Calculated properties

1. AsTa in I41md, free-standing (001) nanofilm (thickness 1.17 nm), 8 atomic layers thick, inequivalent surfaces, Ta-terminated top covered by an ordered hydrogen overlayer at 8.4 atoms nm⁻²: RPBE on rescaled r²SCAN geometries (remark: not checked against measurements) E_ads per H atom (vs. ½ H2, negative = exothermic, ZPE excluded) -0.81 eV